Crystal	Space group	Case	Method	Result
Ca6CuSn2N	Fm-3m, cubic	-	HSE06	computed least direct gap 0.89 eV
CsInO2	P41212, tetragonal	-	r²SCAN+rVV10	formation energy -1.72 eV/atom
Y6Ga2O	P21/c, monoclinic	-	r2SCAN	shear modulus 36 GPa; Young's modulus 91 GPa
ordered Sn0.3Ge0.5Si0.2O2	Cmm2, orthorhombic	-	HSEsol	computed least direct gap 3.91 eV; density 6.36 g/cm³; energy above competing phases 78 meV/atom
Li4B3C5	Cmm2, orthorhombic	-	phonons alone in r²SCAN, at 300 K	mean free path of electrons at 300 K in r2SCAN 33.1 nm
PaTa2B3O12	I41/amd	-	r2SCAN	net magnetic moment 0.00 μB/atom
MoOF4	P4/n	gap: G0W0	the Bethe-Salpeter equation (on r²SCAN's bands)	binding energy of the lowest singlet exciton by the Bethe-Salpeter equation 3.456 eV; height of the first bright exciton above the lowest singlet 981 meV; separation of the lowest singlet from the first that isn't dark 0.000 meV; total oscillator strength of the first bright exciton 0.30 per nm³; best-polarised oscillator strength of the first bright exciton 0.4 per nm³; height of the lowest singlet exciton above the lowest triplet 312.4 meV
CuAu2NbTe4	P-42m, tetragonal	temperature: 600, bands: hse06, carriers: electrons, doping: 19	r²SCAN's bands fitted to HSE06's (with spin-orbit coupling)	band gap of the bands used, in HSE06 with spin-orbit coupling 1.25 eV
PdPS	Pbcn, orthorhombic	-	TASK	computed excess of the least direct gap over the band gap in TASK 0.18 eV
Nd2LuGa5O12	I41/acd, tetragonal	-	r2SCAN	density 6.95 g/cm³; energy above competing phases 5 meV/atom
rhombohedral CdSnO3	-	wavelength: 355, thickness: 2000, diameter: 80, bias: 5, gap: HSE06, bands: semilocal	AMSET (on r²SCAN's bands)	mobility of electrons in the photodiode 241.2 cm²/(V s); mobility of holes in the photodiode 5.2 cm²/(V s)
Th2FeB10	Pbam, orthorhombic	-	r2SCAN	highest vibration at Γ, without the longitudinal shift 1170 cm⁻¹; lowest optical vibration 79 cm⁻¹; root-mean-square frequency of the vibrations 614 cm⁻¹